First-principles data

compound & symmetry & case & functional & remark & result \\
\hline
ZnTaNbO6 & P1 & - & r²SCAN & - & computed band gap Eg 3.98 eV \\
cubic Ca2Si & - & temperature: 300 & r²SCAN & - & r2SCAN BTE lattice thermal conductivity along c at 300 K 9.00 W m⁻¹ K⁻¹ \\
HgZnTe2 & R3m & temperature: 600, bands: hse06, carriers: holes, doping: 19 & phonons at Γ and the response to a field (r2SCAN) & - & zero-frequency dielectric constant ε(0) given to AMSET 16.3; effective polar optical phonon energy ħω_po 14 meV \\
Hf3GeO8 & P-43m & - & r²SCAN & without LO-TO splitting & maximum zone-center phonon frequency (no LO-TO splitting) 761 cm⁻¹ \\
D022 TiAl3 & I4/mmm & - & r2SCAN with the coupling to phonons & - & r2SCAN electronic specific heat coefficient γ, including any spin-orbit correction 4.34 mJ/(mol K²) \\
Ba4AgHgGeAs & P4/mmm & - & r2SCAN+rVV10 & - & G 22 GPa; Young's modulus 54 GPa \\
Fe2CoAl & F-43m & - & r²SCAN & - & total magnetic moment per atom 1.54 Bohr magnetons per atom \\
DyScSe3 & Pnma & (111) slab & r²SCAN & - & surface formation energy 0.72 J/m2 \\
Sr2SnO4 & Cmce & - & r²SCAN & - & heat of formation -2.64 eV per atom \\
TiNb6Al & R-3m & - & linear response in r2SCAN & - & λep (r2SCAN) 1.03 \\
Na3BiSe3 & P2_13 & carriers: electrons & HSE06 & - & HSE06 electron effective mass along the lightest direction 1.45 mₑ; me* (HSE06, heaviest direction) 1.45 mₑ; electron density-of-states effective mass (HSE06) 2.83 mₑ; assured electron DOS mass mde calculated with the HSE06 hybrid functional 2.83 mₑ; n-type Fermi surface complexity factor Nv*K* from HSE06 2.7; assured n-type complexity factor calculated with the HSE06 hybrid functional 2.7 \\
MgBe13Te14 & P3 & - & DD-r2SCANH with spin-orbit coupling & - & computed band gap Eg 3.04 eV \\
CsTmCoS3 & Cmcm & (011) slab & r2SCAN+rVV10 & - & surface formation energy 0.64 J/m2 \\
HgZnSn2P4 & I-4 & temperature: 300 & HSE06 & - & HSE06 lattice thermal conductivity κ_lat in the c direction at 300 K from the phonon Boltzmann equation 8.61 W m⁻¹ K⁻¹ \\
SrLaZrTaO4N2 & P2_1 & gap: HSE06, wavelength: 775, thickness: 500 & r2SCAN with independent particles and HSE06's gap & - & spread of the absorption onset energy E_onset between polarisations 0.31 eV; absorption coefficient at 775 nm 0.00 per μm; maximum theoretical power conversion efficiency (PCE) of a solar absorber layer 500 nm thick 1.4 %; electronic contribution to the relative permittivity at the independent-particle level 5.53; Abbe's number 18.2 \\
MgP3Te & P21 & - & r2SCAN+rVV10 & - & computed Kane energy parameter of the lowest vertical band-to-band transition 1.14 eV \\